Calculated properties

Formula  Symmetry  Functional  CBM effective mass [mₑ]
GdAu2(SO4)4  C2/m  r2SCAN meta-GGA  6.60
ZnMn<sub>4</sub>F<sub>10</sub>  R-3m  r²SCAN+U  0.57
Cs2LiCrO4  Cc  r²SCAN+U  20.00
NaBaScSi2O7  P21/m  r2SCAN meta-GGA  0.59
LiHfF<sub>5</sub>  C2/c  r2SCAN meta-GGA  3.40
MnInSn<sub>2</sub>S<sub>5</sub>  P2<sub>1</sub>  r²SCAN+rVV10  2.40
RbCoInF6  C2/c  r²SCAN+U  0.62
CaAgScTe3  C2/m  r²SCAN+rVV10  0.46